crystal; symmetry; case; functional; result; experimental value
IrRbTe2; R-3m, no. 166; -; PBE; "density 7.34 g/cm³; energy above competing phases 43 meV/atom; cohesive energy 3.73 eV/atom"; -
GeH4; Imm2; -; r2SCAN+D4; "density 2.21 g/cm³; energy above competing phases 226 meV/atom"; -
Be2Au2Sr; I4/mmm, no. 139; -; r2SCAN; "density 8.69 g/cm³; cohesive energy 3.53 eV/atom; states at Fermi level 0.43 per eV per atom"; -
VBr4 (vanadium tetrabromide); Cmmm, no. 65; -; r2SCAN+rVV10; "density 4.44 g/cm³; energy above competing phases 6 meV/atom; cohesive energy 3.10 eV/atom"; -
CuLuSrS3; Cmcm, no. 63; -; r2SCAN+rVV10; "density 5.64 g/cm³; energy above competing phases -51 meV/atom; cohesive energy 5.26 eV/atom"; -
SnCdTl2Te4; I-42m, no. 121; -; PBE; "density 6.91 g/cm³; energy above competing phases 2 meV/atom; cohesive energy 2.51 eV/atom"; -
LuCmO3; R-3; -; r2SCAN; "density 10.53 g/cm³; energy above competing phases 53 meV/atom; cohesive energy 6.96 eV/atom"; -
FeF3 (iron(III) fluoride); I4/mmm, no. 139; -; r2SCAN+U; density 3.45 g/cm³; FeF3 (D0_12, R-3c): density = 3.52 g/cm³
V4K2O9; P-1, no. 2; -; r2SCAN+U; "density 2.92 g/cm³; energy above competing phases 15 meV/atom"; -
Cr2NaRb3O8; P-3m1, no. 164; no spin; r2SCAN; "density 3.57 g/cm³; cohesive energy 4.50 eV/atom"; -
rhombohedral PZO; R3c, no. 161; -; vdW-DF-cx; "density 8.09 g/cm³; energy above competing phases 10 meV/atom"; PbZrO3 (Pbam): density = 8.3 g/cm³
RuU2C2; I4/mmm, no. 139; -; r2SCAN; "density 13.41 g/cm³; cohesive energy 6.82 eV/atom"; -
Tl5Rb2Br7; Immm, no. 71; -; r2SCAN+rVV10; "density 5.23 g/cm³; energy above competing phases 62 meV/atom; cohesive energy 2.89 eV/atom"; -
TiMnO2F2; I41md, no. 109; -; r2SCAN+U; density 4.13 g/cm³; -
CrF3 (chromium(III) fluoride); R-3c, no. 167; -; r2SCAN+U; "density 3.90 g/cm³; energy above competing phases -220 meV/atom"; density = 3.8 g/cm³ (rhombohedral)
Li2GeVO5; P4/nmm; -; r2SCAN; "density 3.78 g/cm³; energy above competing phases 6 meV/atom; cohesive energy 5.19 eV/atom"; -
BaSeS2; P-421m, no. 113; -; r2SCAN; "density 4.47 g/cm³; energy above competing phases -6 meV/atom; cohesive energy 3.89 eV/atom"; -
IrSb; P63/mmc; -; r2SCAN; "density 13.34 g/cm³; energy above competing phases 95 meV/atom; cohesive energy 5.07 eV/atom; states at Fermi level 0.45 per eV per atom"; -
MoV2O6; P42/mnm, no. 136; -; r2SCAN; "density 5.26 g/cm³; cohesive energy 6.01 eV/atom; states at Fermi level 0.39 per eV per atom"; -
Hf5Bi2S13; C2/m, no. 12; -; r2SCAN+rVV10; "density 6.00 g/cm³; energy above competing phases 54 meV/atom; cohesive energy 5.34 eV/atom"; -
Li2TeO4 (lithium tellurate); Imma, no. 74; -; PBE; "density 4.29 g/cm³; energy above competing phases 44 meV/atom; cohesive energy 4.07 eV/atom"; Li2TeO4 (tetragonal, distorted inverse spinel, P4122): density = 4.48 g/cm³ (measured density)
Li5TiP3; Imm2; -; r2SCAN; "density 1.93 g/cm³; energy above competing phases -4 meV/atom; cohesive energy 3.42 eV/atom"; -
ReCrO4; I41md, no. 109; -; r2SCAN+U; "density 7.98 g/cm³; states at Fermi level 0.151 per eV per atom"; -
CuY2RbS4; Cmcm, no. 63; -; r2SCAN+rVV10; "density 4.10 g/cm³; energy above competing phases -24 meV/atom; cohesive energy 5.18 eV/atom"; -
orthorhombic magnesium germanium nitride; -; -; r2SCAN; "density 4.42 g/cm³; energy above competing phases -255 meV/atom; cohesive energy 4.53 eV/atom"; density = 4.41 g/cm³ (X-ray density, X-ray powder diffraction)
CsMnAu5Zn2; P1; -; r2SCAN; "density 10.56 g/cm³; cohesive energy 2.91 eV/atom; states at Fermi level 0.28 per eV per atom"; -
Na2NiMnF6; P21/c; -; PBE; "density 3.65 g/cm³; energy above competing phases 43 meV/atom; cohesive energy 4.12 eV/atom"; -
CoK2H5; Fmm2, no. 42; -; r2SCAN; "density 1.81 g/cm³; cohesive energy 2.32 eV/atom"; -
La4O5; P-3m1, no. 164; -; r2SCAN; "density 6.00 g/cm³; energy above competing phases 33 meV/atom; cohesive energy 6.70 eV/atom"; -
Cs2PtI6 (cesium platinum iodide); Fm-3m, no. 225; -; PBE; "density 4.98 g/cm³; cohesive energy 2.48 eV/atom"; -
Sr2Si (distrontium silicide); P-62m, no. 189; -; PBE; "density 3.35 g/cm³; energy above competing phases 39 meV/atom; cohesive energy 2.93 eV/atom; states at Fermi level 0.021 per eV per atom"; -
In3CoHf5; P63/mcm, no. 193; -; r2SCAN; "density 11.57 g/cm³; energy above competing phases 46 meV/atom; cohesive energy 5.09 eV/atom; states at Fermi level 0.89 per eV per atom"; -